{"compound": "KAgF4", "space_group": "I4/mcm", "method": "DD-r2SCANH", "remark": "doubtful", "theoretical max. energy gap near E_F [eV]": 6.969}
{"compound": "ZnInAlO4", "space_group": "Cmcm", "method": "HSE06", "theoretical max. energy gap near E_F [eV]": 3.361, "theoretical HOMO-LUMO energy gap ΔE_HL [eV]": 3.361}